Compound; Symmetry; Method; Orbital moment of the most magnetic atom in r2SCAN [μB]
AlMnRu2; Fm-3m, cubic; r2SCAN with spin-orbit coupling in second variation; 0.023